Computed values

HSE06 gives wurtzite ZnO co-doped with Na (8.33% of cation sites) and B (8.33% of cation sites) (fully relaxed, single Zn40Na4B4O48 SQS) (remark: not checked against measurements) a longitudinal sound speed along c at open circuit of 6.14 km/s. r2SCAN predicts that wurtzite ZnS with Cd on 50% of the cation sites (stress-free, one quasi-random Zn24Cd24S48 cell) (remark: not checked against measurements) has a longitudinal sound speed along c at open circuit of 5.11 km/s. r2SCAN predicts that wurtzite GaN co-doped with Mg (16.7% of cation sites) and Sn (16.7% of cation sites) (fully relaxed, single Ga32Mg8Sn8N48 SQS) (remark: not checked against measurements) has a longitudinal sound speed along c at open circuit of 7.50 km/s. HSE06 predicts that wurtzite Zn0.67Mg0.33O doped with Sc (8.33% of cation sites), charge-compensated by cation vacancies (4.17% of cation sites) (fully relaxed, single Zn26Mg16Sc4O48 SQS) (remark: not checked against measurements) has a longitudinal sound speed along c at open circuit of 6.21 km/s. r2SCAN predicts that wurtzite ZnO with Na on 8.33% of the cation sites and Sc on 8.33% of the cation sites (stress-free, one quasi-random Zn40Na4Sc4O48 cell) (remark: not checked against measurements) has a longitudinal sound speed along c at open circuit of 6.00 km/s.